First-principles data

formula & symmetry & case & theory & remark & result \\
\hline
K$_2$Te & #225 & - & DFT (PBEsol) & without LO-TO splitting & highest zone-center phonon frequency 111 cm⁻¹ \\
tetragonal BaO$_2$ & #139 & at 5 GPa & DFT (PBEsol) & - & mean electron effective mass 0.55 electron masses \\
NiGa2 & P-3m1 & on the lattice of NiAl2 & DFT (LDA) & - & computed band gap 0.0 eV \\
AlB$_3$N$_4$ & #215 & - & DFT (PBEsol) & - & lattice constant a 3.819 Å; density 3.442 g/cm³; mean distance to the nearest neighbour 1.637 Å \\